Calculated properties

PBEsol gives rhombohedral YKSe2 [No. 166] a volume of 28.1 Å³ per atom.
HSEsol predicts that rhombohedral CoBa2B2O6 [No. 166] (+3.6% biaxial strain in the (0001) plane, other dimensions held) has a largest spin moment on one atom of 2.749 μB.
LDA gives cubic YNaRbCsCl6 [No. 216] (-1.6% biaxial strain in the (001) plane) a volume of 26.6 Å³ per atom.
rSCAN gives rutile tin(IV) oxide [No. 136] an energy relative to the Pbca structure of -62.81 meV/atom.
r²SCAN predicts that monoclinic NiPtCu4 [No. 6] has a density of 11.68 g/cm³, a mean distance to the nearest neighbour of 2.516 Å, a lattice constant a of 5.135 Å, a lattice constant b of 4.218 Å, a lattice constant c of 6.778 Å and a β of the conventional cell of 100.3 °.
SCAN predicts that monoclinic WAs2 (tungsten diarsenide) [No. 12] has a volume of 16.6 Å³ per atom.
LAK predicts that tetragonal ordered Mg0.5Hg0.5GeP2 [No. 82] (+1.2% uniaxial strain along [001]) has an onset of strong absorption (10 per μm) of 2.430 eV, a reflectance at 589 nm of 33.54 %, a refractive index at 589 nm of 3.747, an extinction coefficient at 589 nm of 0.137, a refractive index at 193 nm of 1.732 and an extinction coefficient at 193 nm of 2.355.
PBEsol gives trigonal RhCaO6Br [No. 149] a computed band gap of 0.39 eV.
r²SCAN predicts that orthorhombic ordered In1.5Al0.5O3 [No. 36] has a formation energy of -2.16 eV per atom.
Experiment gives unstrained Y2S3 (monoclinic, P21/m) a band gap of 2.58 eV. HSE12 predicts that orthorhombic Y2S3 (diyttrium trisulfide) [No. 70] (+2% biaxial strain in the (001) plane) has a computed smallest direct gap of 3.146 eV.
LDA predicts that tetragonal InLa2O2 [No. 139] (remark: doubtful: it relaxed to a cell whose proportions differ from the given one's by over 8%) has a formation energy of -2.60 eV per atom.
r²SCAN predicts that orthorhombic Al2Ge3 [No. 69] has a density of states within about 0.2 eV of the Fermi level of 0.404 states/eV per atom.